Calculated properties

According to HSE, BiV3O9 [C2221] has a computed smallest direct band-gap energy E_g,dir of 4.01 eV and a computed fundamental gap including spin–orbit effects of 3.76 eV.
According to HSE, InSbO3 [R-3] has a computed smallest direct band-gap energy E_g,dir of 4.21 eV and a computed fundamental gap including spin–orbit effects of 4.06 eV.